When the band of the Si-O stretch of O bonded to Hf and Si (mixed with the bend of OH bonded to Hf and Si; one mode per cell) at the reacting site after the step O-HfCl3* + Me2NNH2 → O-HfCl2(NHNMe2)* + HCl (earlier: HfCl4 binds at O-H and loses Cl as HCl) on (101) surface of α-cristobalite SiO₂ with 4.9 Q³ silanols/nm² (1.6 nm² cell) is calculated with PBEsol (remark: not checked against measurements; the product may have lower forms), the IIR per cell (E ⊥ surface) is 260 km/mol.